At the r²SCAN+rVV10 on rescaled rev-vdW-DF2 geometries level, C49-TiSi2(021), Si-terminated, with one top-plane Si replaced by S (axes a < c < b) (remark: the same calculation in rev-vdW-DF2 missed its lab check on pure metals; the real surface would probably be partly covered by its own adatoms) shows a substitution energy (S taken from gaseous H2S minus H2, Si returned to solid Si) of -1.70 eV and a segregation energy (from the like site 5.4 Å deep, negative if this site is favored) of -2.08 eV. According to rev-vdW-DF2, niobium replacing one host atom in the outermost plane of the rhodium (111) surface (remark: this method missed its lab check on pure metals) has a substitution energy (Nb taken from solid Nb, Rh returned to solid Rh) of -1.66 eV and a segregation energy (from the like site 4.3 Å deep, negative if this site is favored) of 0.20 eV.